| compound | space group | system | theory | phonon thermal conductivity in the a direction inside one 100 nm grain [W m-1 K-1] | κL ∥ b (within one 100 nm grain) [W m-1 K-1] | c-axis lattice thermal conductivity of a single 100 nm grain [W m-1 K-1] |
|---|---|---|---|---|---|---|
| C4CaNi3O12 | R32 | T = 300 K | r2SCAN+U | 2.4 | 2.4 | 2.8 |
| CuMnRbTe2 | I-4m2 | T = 300 K | r2SCAN+rVV10 | 1.1 | 1.1 | 0.52 |
| Rb2CaCd2O4 | C2/m | at 300 K | r²SCAN | 1.4 | 2.6 | 1.6 |
| AuAsO2 | C2 | at 600 K | r2SCAN+rVV10 | 1.6 | 0.83 | 0.62 |
| Mn2O9Sr3Ti | P-3m1 | T = 300 K | r2SCAN+U | 6.5 | 6.5 | 6.1 |
| Ca2CoNiO12Si4 | C2 | T = 600 K | r2SCAN+U | 2.7 | 2.5 | 5.0 |
| β-FeP4 | - | T = 600 K | r²SCAN | 16 | 13 | 12 |
| CsNaO3Ti | Cmcm | T = 300 K | r²SCAN | 2.9 | 1.4 | 6.2 |
| SbO2F | Cc | at 300 K | r²SCAN | 8.9 | 6.4 | 7.5 |
| AlNiS7Y3 | P63 | T = 600 K | r²SCAN | 0.84 | 0.84 | 1.3 |
| Ca2O10Si2TiZr | P-1 | T = 600 K | r²SCAN | 2.1 | 2.2 | 2.0 |
| As2Mn2Sr | I4/mmm | T = 300 K | r²SCAN | 3.2 | 3.2 | 1.3 |
| GeLi2MgO4 | Pmn21 | T = 600 K | r²SCAN | 8.8 | 3.9 | 6.9 |
| B2CaO6Sr2 | C2/m | T = 300 K | r²SCAN | 2.9 | 2.1 | 2.2 |
| Ag2ZnGeSe4 | I-4 | at 300 K | r²SCAN | 0.54 | 0.54 | 0.46 |
| 2H-AlAuO2 | P63/mmc | T = 300 K | r²SCAN | 27 | 27 | 14 |
| CoFeGe2O6 | C2/c | T = 600 K | r2SCAN+U | 2.9 | 2.6 | 4.0 |
| CrN4Zn3 | Pmn21 | T = 600 K | r²SCAN | 5.8 | 5.3 | 6.6 |
| S6Sc3Sn | R-3 | T = 600 K | r²SCAN | 1.4 | 1.4 | 1.6 |
| Ho6O12W | R-3 | T = 300 K | r²SCAN | 2.6 | 2.6 | 3.4 |
| MgNiO4Si | Pnma | T = 600 K | r2SCAN+U | 2.6 | 5.0 | 5.3 |
| InGeS3 | C2/m | at 300 K | r2SCAN+rVV10 | 0.78 | 4.6 | 0.55 |
| Ag2Cr2PdS6 | C2/m | T = 600 K | r²SCAN | 2.5 | 2.4 | 1.6 |
| BaCa2H14Ti2 | I4/mmm | T = 600 K | r²SCAN | 2.8 | 2.8 | 2.9 |